Crystal & Symmetry & System & Functional & Remark & Result \\
\hline
hydroxylated α-Al₂O₃(0001) surface with 15.3 bridging OH groups per nm² & - & C atom (in a molecule with no bond to the surface; bonded to 2 H and 2 C; one of 2 alike) of intact adsorbed BuOH, coverage 0.73 per nm² & r²SCAN on r²SCAN+rVV10 geometries & - & ground-state QTAIM charge of C 0.06 e; Bader charge on core-ionised C, counting the hole's positive charge -1.06 e; Bader electrons gained by the adsorbate upon core-hole creation (overestimates the charge transfer) 0.06; highest minus lowest initial-state C 1s core-level shift (CLS) among like atoms 0.13 eV \\
adsorbate-free hexagonal La₂O₃(0001) & - & C atom (bonded to 3 H and C) of intact adsorbed acetic acid, coverage 0.83 per nm² & r²SCAN on r²SCAN+rVV10 geometries & at best metastable, as a reacted form is lower; a little less sure, as it converged slowly & Bader charge on core-ionised C, counting the hole's positive charge -1.08 e; Bader electrons gained by the adsorbate upon core-hole creation (overestimates the charge transfer) 0.20 \\
bare monoclinic-phase HfO₂ (1̄11) substrate & - & C atom (bonded to O and Co, and to O of the surface) of intact adsorbed CoCp(CO)2, coverage 0.76 per nm² & r²SCAN on r²SCAN+rVV10 geometries & - & ground-state QTAIM charge of C 1.28 e \\
α-cristobalite SiO₂(101) slab with single (Q3) silanols at a coverage of 4.9 nm⁻² & - & C atom (in C10H10LaO3; bonded to H, 2 C and La; C-C 1.41 to 1.42 Å, C-La 2.83 Å; one of 5 alike) of the adsorbed product of the step O-La(C5H5)2* + O3 → O-La(C5H5)(C5H5O3)* (earlier: LaCp3 binds at O-H and loses Cp as CpH), coverage 0.61 per nm² & r²SCAN on r²SCAN+rVV10 geometries & the product may have lower forms & ground-state QTAIM charge of C -0.10 e; Bader charge on core-ionised C, counting the hole's positive charge -1.27 e; Bader electrons gained by the adsorbate upon core-hole creation (overestimates the charge transfer) 0.10; highest minus lowest initial-state C 1s core-level shift (CLS) among like atoms 0.11 eV \\
clean Cu₂O(111) & - & C atom (bonded to 3 H and C) of intact adsorbed acetic acid, coverage 0.81 per nm² & r²SCAN on r²SCAN+rVV10 geometries & another termination may be more stable; the surface is metastable, as it has a lower form; includes a rearrangement of the slab; less sure, as electrons probably drifted into a level that the hole pulls down & Bader charge on core-ionised C, counting the hole's positive charge -1.10 e; Bader electrons gained by the adsorbate upon core-hole creation (overestimates the charge transfer) 0.19 \\
clean W(110) surface & - & C atom (bonded to 3 H and Al, and to W of the surface; one of 3 alike) of intact adsorbed AlMe3, coverage 0.88 per nm² & r²SCAN on r²SCAN+rVV10 geometries & at best metastable, as a reacted form is lower & ground-state QTAIM charge of C -0.76 e; Bader charge on core-ionised C, counting the hole's positive charge -1.41 e; Bader electrons gained by the adsorbate upon core-hole creation (overestimates the charge transfer) 0.53 \\
β-Si3N4(0001) with 6.0 NH2 and 6.0 NH per nm² & - & C atom (in a molecule with no bond to the surface; bonded to 2 C and Si) of intact adsorbed SiPh(OMe)3, coverage 0.67 per nm² & r²SCAN on r²SCAN+rVV10 geometries & less sure, as electrons probably drifted into a level that the hole pulls down & Bader charge on core-ionised C, counting the hole's positive charge -1.50 e; Bader electrons gained by the adsorbate upon core-hole creation (overestimates the charge transfer) 0.08 \\
4H-SiC & P6₃mc, #186 & beryllium-germanium pair (BeSi–GeSi), 4H polytype, charge -2, on the Si site with 4 C at 1.89 to 1.90 Å & DFT (r2SCAN) & - & net Bader charge of one carbon atom located 1.1 Å from the centre of the defect -2.43 e; mean Bader charge on 2 C atoms at 2.4 Å from the defect centre -2.79 e; mean Bader charge on 2 C atoms at 2.5 Å from the defect centre -2.48 e; mean Bader charge on 2 Si atoms at 2.6 Å from the defect centre 2.77 e; mean Bader charge on 2 Si atoms at 2.7 Å from the defect centre 2.77 e; net Bader charge of one carbon atom located 3.3 Å from the centre of the defect -2.79 e \\
hydroxylated monoclinic ZrO2(-111), with 4.5 bridging OH per nm² & - & C atom (bonded to H, 2 C and Pt, and to Zr of the surface) of intact adsorbed Pt(MeCp)Me3, coverage 0.75 per nm² & r²SCAN on r²SCAN+rVV10 geometries & - & ground-state QTAIM charge of C -0.20 e; Bader charge on core-ionised C, counting the hole's positive charge -1.29 e; Bader electrons gained by the adsorbate upon core-hole creation (overestimates the charge transfer) 0.09 \\
bare Pt(111) & - & C atom (in CO; bonded to O, and to 3 Pt of the surface) of the adsorbed product of the step W(CO)6 → W(CO)5* + CO*, coverage 0.94 per nm² & r²SCAN on r²SCAN+rVV10 geometries & the program warned about the relaxation's electronic state; the product may have lower forms & ground-state QTAIM charge of C 0.88 e; Bader charge on core-ionised C, counting the hole's positive charge 0.14 e; Bader electrons gained by the adsorbate upon core-hole creation (overestimates the charge transfer) 1.20 \\
dimerized (100) surface of Si₀.₅Ge₀.₅ with (2×1) periodicity and one chlorine atom adsorbed on each dimer atom & - & C atom (in C4H10Al; bonded to 2 H, C and Al; one of 2 alike) of reacted AlEt3 (split into C4H10AlCl (with Cl from the slab, with no bond to the surface) and C2H5 (on Si)), coverage 0.82 per nm² & r²SCAN on r²SCAN+rVV10 geometries & one random arrangement of the alloy; other products may be lower & ground-state QTAIM charge of C -0.67 e; Bader charge on core-ionised C, counting the hole's positive charge -1.35 e; Bader electrons gained by the adsorbate upon core-hole creation (overestimates the charge transfer) 0.14 \\
clean AlN(101̄0) & - & C atom (bonded to O and Co, and to N of the surface) of intact adsorbed CoCp(CO)2, coverage 1.08 per nm² & r²SCAN on r²SCAN+rVV10 geometries & less sure, as electrons probably drifted into a level that the hole pulls down & Bader charge on core-ionised C, counting the hole's positive charge 0.14 e; Bader electrons gained by the adsorbate upon core-hole creation (overestimates the charge transfer) 0.89 \\
clean Si-Co-Si trilayer-terminated CoSi₂(111) & - & C atom (bonded to 3 H and O; one of 4 alike) of intact adsorbed Ti(OMe)4, coverage 0.91 per nm² & r²SCAN on r²SCAN+rVV10 geometries & - & ground-state QTAIM charge of C 0.41 e; Bader charge on core-ionised C, counting the hole's positive charge -0.65 e; Bader electrons gained by the adsorbate upon core-hole creation (overestimates the charge transfer) 0.58; highest minus lowest initial-state C 1s core-level shift (CLS) among like atoms 0.14 eV \\
amorphous Si₂N₂O surface bearing 1.7 NH₂, 3.4 OH and 3.4 NH nm⁻² & - & C atom (bonded to 3 H and C) of intact adsorbed MeCHO, coverage 0.85 per nm² & r²SCAN on r²SCAN+rVV10 geometries & one small patch, and a learned potential made the glass; the surface is metastable, as it has a lower form; at best metastable, as a reacted form is lower & ground-state QTAIM charge of C 0.00 e; Bader charge on core-ionised C, counting the hole's positive charge -1.11 e; Bader electrons gained by the adsorbate upon core-hole creation (overestimates the charge transfer) 0.21 \\
H-covered Ge(100)-p(2×1) with all dimers doubly occupied (one H per dimer Ge) & - & C atom (in CH3; bonded to 3 H, and to Ge of the surface) of the adsorbed product of the step Ge-H* + AlMe2(OiPr) → Ge-Me* + AlHMe(OiPr), coverage 0.78 per nm² & r²SCAN on r²SCAN+rVV10 geometries & the product may have lower forms & ground-state QTAIM charge of C -0.37 e; Bader charge on core-ionised C, counting the hole's positive charge -1.20 e; Bader electrons gained by the adsorbate upon core-hole creation (overestimates the charge transfer) 0.47 \\
clean (010) surface of β-Ga₂O₃ & - & C atom (in CH3; bonded to 3 H, and to Ga of the surface) of reacted GaMe3 (split into C2H6Ga (on O) and CH3 (on Ga)), coverage 0.73 per nm² & r²SCAN on r²SCAN+rVV10 geometries & the surface is metastable, as it has a lower form; other products may be lower & ground-state QTAIM charge of C -0.46 e; Bader charge on core-ionised C, counting the hole's positive charge -1.25 e; Bader electrons gained by the adsorbate upon core-hole creation (overestimates the charge transfer) 0.39 \\
clean Ir(111) surface & - & C atom (bonded to 3 H and C) of intact adsorbed (1,3-cyclohexadiene)(methylcyclopentadienyl)iridium, coverage 0.98 per nm² & r²SCAN on r²SCAN+rVV10 geometries & partly dissociated, with a bond stretched by over 18% & ground-state QTAIM charge of C -0.02 e \\
Ni₂Al₃ & P3̄m1, #164 & carbon interstitial (Cᵢ), another low site, C next to 5 Al, host Ni displaced off the lattice sites, 0.71 Å from the nearest ideal Ni site & DFT (r2SCAN) & - & QTAIM atomic charge q(C) -2.67 e; C Bader volume 19.6 Å^3 \\
(001)-oriented anatase TiO₂ after surface hydroxylation (4.7 × 10¹⁴ terminal OH groups/cm²) & - & C atom (bonded to 3 H and C) of intact adsorbed Si(nPr)(OMe)3, coverage 0.78 per nm² & r²SCAN on r²SCAN+rVV10 geometries & the real surface's full reconstruction is left out & ground-state QTAIM charge of C -0.04 e; Bader charge on core-ionised C, counting the hole's positive charge -1.10 e; Bader electrons gained by the adsorbate upon core-hole creation (overestimates the charge transfer) 0.10 \\
amorphous InGaZnO4 with 6.9 OH per nm² & - & C atom (in C2H6AlO; bonded to 3 H and C) of the adsorbed product of the step O-AlEt2* + H2O → O-AlEt(OH)* + C2H6 (earlier: AlEt3 monomer binds at O-H and loses Et as C2H6), coverage 0.86 per nm² & r²SCAN on r²SCAN+rVV10 geometries & one small patch, and a learned potential made the glass; the surface is metastable, as it has a lower form; the product may have lower forms & ground-state QTAIM charge of C 0.03 e; Bader charge on core-ionised C, counting the hole's positive charge -1.06 e; Bader electrons gained by the adsorbate upon core-hole creation (overestimates the charge transfer) 0.07 \\
bare Pd(111) & - & C atom (in C5H5Mg; bonded to H, 2 C and Mg; one of 5 alike) of reacted MgCp2 (split into C5H5Mg (on Pd) and C5H5 (on Pd)), coverage 0.95 per nm² & r²SCAN on r²SCAN+rVV10 geometries & other products may be lower & ground-state QTAIM charge of C -0.25 e \\
bare, unpassivated (001) surface of the C54 polymorph of TiSi₂ & - & C atom (in CH3Cl2Si; bonded to 3 H and Si) of reacted SiMeCl3 (split into CH3Cl2Si (on Si and Ti) and Cl (on Ti)), coverage 0.64 per nm² & r²SCAN on r²SCAN+rVV10 geometries & the thin slab distorts; the surface is metastable, as it has a lower form; other products may be lower; a charge-transfer final state, so the main line may lie higher & Bader charge on core-ionised C, counting the hole's positive charge -1.40 e; Bader electrons gained by the adsorbate upon core-hole creation (overestimates the charge transfer) 0.52 \\
bare NiSi(010), in the setting Pnma, whose b is the shortest axis & - & C atom (bonded to 3 H and N; one of 3 alike) of intact adsorbed NMe3, coverage 0.89 per nm² & r²SCAN on r²SCAN+rVV10 geometries & the thin slab distorts; the surface is metastable, as it has a lower form & ground-state QTAIM charge of C 0.28 e; Bader charge on core-ionised C, counting the hole's positive charge -0.83 e; Bader electrons gained by the adsorbate upon core-hole creation (overestimates the charge transfer) 0.32; highest minus lowest initial-state C 1s core-level shift (CLS) among like atoms 0.15 eV \\
clean Ru(0001) surface & - & C atom (bonded to H, 2 C and Hf, and to Ru of the surface) of intact adsorbed Hf(MeCp)2Me(OMe), coverage 0.63 per nm² & r²SCAN on r²SCAN+rVV10 geometries & partly dissociated, with a bond stretched by over 18%; at best metastable, as a reacted form is lower & ground-state QTAIM charge of C -0.34 e; Bader charge on core-ionised C, counting the hole's positive charge -1.29 e; Bader electrons gained by the adsorbate upon core-hole creation (overestimates the charge transfer) 0.67 \\